First-principles data

ScGeBiTe₄, sheet by DFT (r2SCAN) (remark: doubtful) => electron affinity 4.98 eV